Q: What does MS2 give for monoclinic YLuSi₂O₇ (C2, No. 5) (remark: doubtful: it includes the strain energy of another functional's geometry)?
A: The ΔH_mix relative to Lu₂Si₂O₇ (C2/m) and Y₂Si₂O₇ (C2/m) is -0.453 meV per atom.